Simulation summary

The ligand transfer F* + Al(NMe2)3 → NMe2* + AlF(NMe2)2, which hands NMe2 to a top Li atom (originally bonded to 5 F) on (100)-oriented LiF surface (A = 1.18 nm² per surface cell) was studied in r²SCAN+rVV10 (remark: the saddle may be that of another motion), where its Bader charge of the reacting Li atom at the transition state equals 0.91 e, its Bader charge of the reacting F atom at the transition state equals -0.93 e, its Bader charge of the reacting Al atom at the transition state equals 2.54 e and its Bader charge of the reacting N atom at the transition state equals -1.25 e.